First-principles data

Q: What does HSE06 hybrid DFT give for ordered SnTe<sub>0.5</sub>Se<sub>1.5</sub>(20-1) in Pm, #6 (top layer Se, then Sn and Te, from the bulk band edges)?
A: The ionization potential is 5.50 eV.

Task: estimate the HSE06 hybrid DFT result for the (001) surface of Ca3AlP3 in Pnma (ending in half a plane of Ca over Ca, from the bulk band edges).
Answer: ionization potential 2.77 eV